Calculated properties

Within EAM (force field), tetragonal WPd3 [I4/mmm] (uniaxial strain ∥ [110]: -1%) is found to have an energy relative to the unstrained structure of 0.556 meV/atom and a longitudinal stress in uniaxial tension (+) or compression (−) of -1.149 GPa.
Within MACE-MPA-0 (machine-learned potential), In4Al2P3Sb3 [P3m1] (+1.6% uniaxial strain along [11-20], other dimensions held) is found to have an energy relative to the unstrained structure of 2.050 meV/atom and a longitudinal stress in uniaxial tension (+) or compression (−) of 1.394 GPa.
Within r²SCAN+D3(BJ), WMo3S8 [P-6m2] (+3.38% shear strain between [1-100] and [0001]) is found to have an energy relative to the unstrained structure of 1.032 meV/atom and a shearing stress of 0.520 GPa.
anatase TiO2 (uniaxial strain ∥ [100]: +1.5%) was studied in r²SCAN+D3(BJ), where its energy relative to the unstrained structure equals 1.996 meV/atom and its longitudinal stress in uniaxial tension (+) or compression (−) equals 3.779 GPa.
Within PET-OMat-S+D3(BJ) (machine-learned potential), fluorite-type SrCl2 [Fm-3m] ((111) biaxial strain, ε = +1.2%) is found to have an energy relative to the unstrained structure of 1.201 meV/atom and a mean in-plane normal stress in the tension-positive convention of 0.548 GPa.
tetragonal Ta5Rh [P4/mmm] ((001) biaxial strain, ε = +2%) was studied in PET-OMat-S (machine-learned potential), where its energy relative to the unstrained structure equals 11.10 meV/atom and its mean in-plane normal stress in the tension-positive convention equals 5.135 GPa.
Within vdW-DF-cx, orthorhombic Ca3GeO [Imma] ((001) biaxial strain, ε = +2.25%) is found to have an energy relative to the unstrained structure of 9.009 meV/atom and a mean in-plane normal stress in the tension-positive convention of 2.997 GPa.
Within SG4, orthorhombic Pb2SnS3 [Immm] ((010) biaxial strain, ε = +1.5%) is found to have an energy relative to the unstrained structure of 5.266 meV/atom and a mean in-plane normal stress in the tension-positive convention of 2.241 GPa.
AlB2N2P [I-4m2] (+1.5% uniaxial strain along [110]) was studied in PET-OMAD-S+D3(BJ) (machine-learned potential), where its energy relative to the unstrained structure equals 2.017 meV/atom and its longitudinal stress in uniaxial tension (+) or compression (−) equals 4.524 GPa.
half-Heusler YNiSb (-3.6% (001) biaxial strain, out-of-plane dimension fixed) was studied in PET-MAD-S 1.6+D3(BJ) (machine-learned potential), where its energy relative to the unstrained structure equals 45.62 meV/atom and its mean in-plane normal stress in the tension-positive convention equals -10.80 GPa.
PbCdSn2Se4 [P2/m] (-0.75% uniaxial strain along [100]) was studied in HISS, where its energy relative to the unstrained structure equals 0.276 meV/atom and its longitudinal stress in uniaxial tension (+) or compression (−) equals -0.439 GPa.
Within rigid-ion Morse (force field), paraelectric BaAl2O4 (uniaxial strain ∥ [1-100]: +1.5%) is found to have an energy relative to the unstrained structure of 0.690 meV/atom and a longitudinal stress in uniaxial tension (+) or compression (−) of 0.986 GPa.
inverse perovskite Sr3PbO (+2% (110) biaxial strain, out-of-plane dimension fixed) was studied in DFT (r2SCAN), where its energy relative to the unstrained structure equals 7.893 meV/atom and its mean in-plane normal stress in the tension-positive convention equals 2.182 GPa.
rhombohedral ScSnSbTe4 [R3m] (uniaxial strain ∥ [0001]: +1%) was studied in optB88-vdW, where its energy relative to the unstrained structure equals 0.378 meV/atom and its longitudinal stress in uniaxial tension (+) or compression (−) equals 0.395 GPa.
tetragonal B2AsSb [P-4m2] (shear strain of +3% between the [100] and [001] directions) was studied in DFT (PBEsol), where its energy relative to the unstrained structure equals 5.271 meV/atom and its shearing stress equals 3.581 GPa.
rhombohedral Al4P2AsSb [R3m] ((0001) biaxial strain, ε = +3%) was studied in DFT (LDA), where its energy relative to the unstrained structure equals 19.22 meV/atom and its mean in-plane normal stress in the tension-positive convention equals 4.377 GPa.
Within hybrid DFT (HSE06), hexagonal TiAg3 [P63/mmc] ((0001) biaxial strain, ε = +1%) (remark: doubtful) is found to have an energy relative to the unstrained structure of 1.923 meV/atom and a mean in-plane normal stress in the tension-positive convention of 1.762 GPa.
orthorhombic LaInO3 [Pnma] (uniaxial strain ∥ [100]: -2.25%) was studied in mBEEF, where its energy relative to the unstrained structure equals 4.310 meV/atom and its longitudinal stress in uniaxial tension (+) or compression (−) equals -3.793 GPa.
tetragonal GaBP2 [P-4m2] (uniaxial strain ∥ [001]: +0.5%) was studied in WC, where its energy relative to the unstrained structure equals 0.225 meV/atom and its longitudinal stress in uniaxial tension (+) or compression (−) equals 0.937 GPa.
omega-phase Ti (uniaxial strain ∥ [1-100]: -1.2%) was studied in GFN1-xTB (tight binding), where its energy relative to the unstrained structure equals 0.960 meV/atom and its longitudinal stress in uniaxial tension (+) or compression (−) equals -2.030 GPa.
NiAs-type MgTe [P63/mmc] ((11-20) biaxial strain, ε = -3%) was studied in AM05, where its energy relative to the unstrained structure equals 13.38 meV/atom and its mean in-plane normal stress in the tension-positive convention equals -2.782 GPa.
hexagonal ZnTe [P6422] (uniaxial strain ∥ [0001]: +2.25%) was studied in DFT (PBEsol), where its energy relative to the unstrained structure equals 2.669 meV/atom and its longitudinal stress in uniaxial tension (+) or compression (−) equals 1.531 GPa.
Within DFT (PBEsol), rhombohedral CaMgTe2 [R-3m] ((0001) biaxial strain, ε = -2.4%) is found to have an energy relative to the unstrained structure of 8.919 meV/atom and a mean in-plane normal stress in the tension-positive convention of -2.161 GPa.
CdHgSeTe [R3m] (+1% biaxial strain in the (0001) plane) was studied in DFT (r2SCAN), where its energy relative to the unstrained structure equals 1.536 meV/atom and its mean in-plane normal stress in the tension-positive convention equals 0.756 GPa.